Calculated properties

Formula; Space group; System; Method; Remark; Result
α-Ga2O3; -; Si replacing Ga (Si_Ga), charge +1, no free-carrier scattering, 1e20 defects/cm³, averaged over directions; PBEsol (partly with r²SCAN force constants) + T-matrix and Boltzmann transport; "the same calculation in r2SCAN missed its lab check on dopants that give free carriers; the defect's scattering is probably a little low"; κ_lat at room temperature with the defect modeled as a pure force-constant perturbation 14.6 W/(m K)
wurtzite ZnO; P63mc; Li on Zn's site, charge -1, no free-carrier scattering, 1e20 defects/cm³; r²SCAN + T-matrix and Boltzmann transport; "this method missed its lab check on dopants that give free carriers; the defect's scattering is probably a little low"; "lattice thermal conductivity perpendicular to the c axis at room temperature 38.0 W/(m K); phonon thermal conductivity parallel to the c-axis at room temperature 41.7 W/(m K)"
hexagonal InN; -; vacancy on N's site, charge +3, no free-carrier scattering, 1e20 defects/cm³, averaged over directions; r²SCAN + T-matrix and Boltzmann transport; "this method missed its lab check on dopants that give free carriers; the defect's scattering is probably a little low; a lower structure may have been missed; this charge state may not be the stable one"; "phonon thermal conductivity k_ph at room temperature for a Casimir length of 20 nm 8.35 W/(m K); phonon thermal conductivity k_ph at room temperature for a Casimir length of 100 nm 16.0 W/(m K); phonon thermal conductivity k_ph at room temperature for a Casimir length of 1000 nm 25.8 W/(m K)"
3C-SiC; F-43m; Br on C's site, charge +3, no free-carrier scattering; HSE06 (partly with r²SCAN force constants) + T-matrix and Boltzmann transport; "the same calculation in r2SCAN missed its lab check on dopants that give free carriers; the defect's scattering is probably a little low; may not be converged in the phonon mesh; from a small supercell, whose images affect the defect strongly"; "lattice thermal conductivity (LTC) with 1 × 10^17 defects/cm^3 at room temperature 537 W/(m K); phonon thermal conductivity at room temperature and a defect density of 1 × 10¹⁸ cm⁻³ 508 W/(m K); lattice thermal conductivity at room temperature for a defect concentration of 1 × 10¹⁹ cm⁻³ 394 W/(m K); phonon thermal conductivity at room temperature and a defect density of 1 × 10²⁰ cm⁻³ 206 W/(m K)"
zinc blende Ge0.5Si0.5; -; Be replacing Ge (Be_Ge), ordered model, charge -2, no free-carrier scattering; r²SCAN + T-matrix and Boltzmann transport; "this method missed its lab check on dopants that give free carriers; the real, disordered material conducts heat much less well"; "lattice thermal conductivity (LTC) with 1 × 10^17 defects/cm^3 at room temperature 128 W/(m K); phonon thermal conductivity at room temperature and a defect density of 1 × 10¹⁸ cm⁻³ 127 W/(m K); lattice thermal conductivity at room temperature for a defect concentration of 1 × 10¹⁹ cm⁻³ 118 W/(m K); phonon thermal conductivity at room temperature and a defect density of 1 × 10²⁰ cm⁻³ 78.6 W/(m K); lattice thermal conductivity at room temperature for a defect concentration of 1 × 10²¹ cm⁻³ 28.8 W/(m K)"
zinc blende InP; -; Ag replacing In (Ag_In), charge -2, no free-carrier scattering; r²SCAN + T-matrix and Boltzmann transport; "this method missed its lab check on dopants that give free carriers; the defect's scattering is probably a little low; the change in the bonds probably reaches beyond the atoms calculated"; "lattice thermal conductivity (LTC) with 1 × 10^17 defects/cm^3 at room temperature 64.0 W/(m K); phonon thermal conductivity at room temperature and a defect density of 1 × 10¹⁸ cm⁻³ 62.6 W/(m K); lattice thermal conductivity at room temperature for a defect concentration of 1 × 10¹⁹ cm⁻³ 52.9 W/(m K); phonon thermal conductivity at room temperature and a defect density of 1 × 10²⁰ cm⁻³ 30.5 W/(m K); lattice thermal conductivity at room temperature for a defect concentration of 1 × 10²¹ cm⁻³ 14.5 W/(m K)"
C; Fd-3m; interstitial Ni, neutral, 1e20 defects/cm³; r²SCAN + T-matrix and Boltzmann transport; this method missed its lab check; lattice thermal conductivity at room temperature with defect scattering from force-constant changes only (defect mass neglected) 445 W/(m K)
diamond cubic Si; -; Cl substitutional (Cl_Si), charge +1, no free-carrier scattering; r²SCAN + T-matrix and Boltzmann transport; "this method missed its lab check on dopants that give free carriers; rough, as it's largely extrapolated to long waves; rough, as its electronic state depends on the k-points; rough, as an atom is too loosely held to be harmonic; its structure depends on the supercell's size"; lattice thermal conductivity at room temperature for a defect concentration of 1 × 10²¹ cm⁻³ 19.1 W/(m K)
monoclinic HfO2; -; Ta replacing Hf (Ta_Hf), charge +1, no free-carrier scattering, 1e20 defects/cm³, axes a < b < c; r²SCAN + T-matrix and Boltzmann transport; "this method missed its lab check on dopants that give free carriers; the defect's scattering is probably a little low; the change in the bonds probably reaches beyond the atoms calculated; the host's anharmonic force constants fit less well than usual"; "lattice thermal conductivity along the a axis at room temperature 13.0 W/(m K); lattice thermal conductivity along the b axis at room temperature 14.4 W/(m K); phonon thermal conductivity normal to the (001) plane at room temperature 11.0 W/(m K)"
wurtzite AlN; P6_3mc, hexagonal; Ni interstitial defect (Ni_i), charge +2, 2 unpaired electrons, no free-carrier scattering, 1e20 defects/cm³; PBEsol (partly with r²SCAN force constants) + T-matrix and Boltzmann transport; "the same calculation in r2SCAN missed its lab check on dopants that give free carriers; the defect's scattering is probably a little low; leaves out scattering by the defect's spin or reorientation"; "lattice thermal conductivity perpendicular to the c axis at room temperature 141 W/(m K); phonon thermal conductivity parallel to the c-axis at room temperature 130 W/(m K)"
bixbyite In2O3; Ia-3, cubic; Sr replacing In (Sr_In), S6-symmetric In site, charge -1, no free-carrier scattering, 1e20 defects/cm³; PBEsol (partly with r²SCAN force constants) + T-matrix and Boltzmann transport; "the same calculation in r2SCAN missed its lab check on dopants that give free carriers; the defect's scattering is probably a little low"; "phonon thermal conductivity k_ph at room temperature for a Casimir length of 20 nm 3.42 W/(m K); phonon thermal conductivity k_ph at room temperature for a Casimir length of 100 nm 5.55 W/(m K); phonon thermal conductivity k_ph at room temperature for a Casimir length of 1000 nm 9.26 W/(m K)"
zinc blende GaAs; F-43m, cubic; C replacing Ga (C_Ga), charge -1, no free-carrier scattering, 1e20 defects/cm³; HSE06 (partly with r²SCAN force constants) + T-matrix and Boltzmann transport; "the same calculation in r2SCAN missed its lab check on dopants that give free carriers; the defect's scattering is probably a little low; from a small supercell, whose images affect the defect strongly; the force constants are rough"; κ_lat at room temperature with the defect modeled as a pure force-constant perturbation 24.6 W/(m K)